First-principles data

Mg2ScAu4Al [R-3m, No. 166]
functional: r2SCAN+SOC
DOS near E_F (about ±0.4 eV): 0.344 states/eV per atom